crystal; system; theory; Ti Bader charge (ground state) [e]
chlorinated rutile TiO2(110), with 2.6 terminal Cl and 2.6 bridging Cl per nm²; "surface Ti atom (bonded to 5 O, and to S of the adsorbate; 2.6 Å below the adsorbate-free surface's top heavy atom) beside intact adsorbed EtSH, coverage 0.87 per nm²"; r2SCAN on r2SCAN+rVV10 geometries; 2.28